Crystal, Symmetry, Case, Functional, Result, measured
trigonal TaNb2MoCo8, "P3m1, no. 156", -, r²SCAN, enthalpy of formation -0.1 eV atom⁻¹, -
Ba2AlBiO6, Fm-3m, -, SevenNet-0 (machine-learned potential), volume per atom 14 Å^3/atom, -
cubic Cu7In, "Fm-3m, no. 225", -, LAK, "near-Fermi-level density of states (DOS, window half-width ≈ 0.2 eV) 0.223 states/eV per atom", -
rhombohedral V2Ru3Ir3, "R-3m, no. 166", +5.4% shear strain between [0001] and [11-20], optB88-vdW, "near-Fermi-level density of states (DOS, window half-width ≈ 0.2 eV) 0.827 states/eV per atom; E_strained − E_unstrained 17.88 meV/atom; stress in shear 7.755 GPa", -
monoclinic PdSi2, "C2/m, no. 12", -, LDA, volume per atom 15 Å^3/atom, -
Cs2SeCl2Br4, I4/mmm, -, r²SCAN, volume per atom 34 Å^3/atom, -
alpha-Hg, R-3m, -, PBEsol, calculated density 13.28 g/cm³; avg. NN distance rNN 2.948 Å; unit-cell parameter a 4.397 Å; lattice constant c 4.495 Å; average nearest-neighbor distance at the 6-coordinate Hg site 2.948 Å, "density = 14.26 g/cm³ (rhombohedral), a = 3.458, c = 6.684 Å (A10, hexagonal axes)"
α-oxygen, "C2/m, no. 12", at 3 GPa, HSE06+D3, distance from oxygen to the furthest atom in its first coordination sphere 1.208 Å; volume change -24.97 %, -
rhombohedral MnCr2TiSe6, "R3, no. 146", -, MS0, net spin moment 0.1 Bohr magnetons per atom, -
rhombohedral NaRuBiSbO6, "R3, no. 146", -1.2% biaxial strain in the (0001) plane, r²SCAN, calculated band gap Eg 0.0 eV, -
Ba2TlSbO6, Fm-3m, -1.5% biaxial strain in the (001) plane, HSE06, calculated density 7.947 g/cm³; avg. NN distance rNN 2.184 Å; minimum first-shell distance around Tl 2.170 Å; distance from thallium to the furthest atom in its first coordination sphere 2.268 Å; perpendicular strain ε⊥ along the (001) normal 1.261 %, -
trigonal In2HfCl6, "P-3m1, no. 164", -, LDA, calculated band gap Eg 2.8 eV, -
trigonal nickel disulphide, "P-3m1, no. 164", -, rev-vdW-DF2, "near-Fermi-level density of states (DOS, window half-width ≈ 0.2 eV) 0.463 states/eV per atom; ⟨vF⟩ 4.376 10⁵ m/s; Hill shear modulus 37.48 GPa; VRH Young's modulus 95.29 GPa; elastic tensor component C11 202.5 GPa; elastic tensor component C12 65.64 GPa", -
rhombohedral PbCdSTe, "R3m, no. 160", -, PBEsol, volume per atom 34 Å^3/atom, -
orthorhombic Si3GeC2, "Cmc2_1, no. 36", -0.5% uniaxial strain along [100], PBEsol, CBM effective mass 0.30 m0, -
monoclinic In3GaAl2Sb5P, "Cm, no. 8", -, r²SCAN, calculated density 5.038 g/cm³; avg. NN distance rNN 2.612 Å; unit-cell parameter a 14.65 Å; b lattice parameter 4.420 Å; lattice constant c 12.49 Å; interaxial angle β in the conventional cell 115.4 degrees, -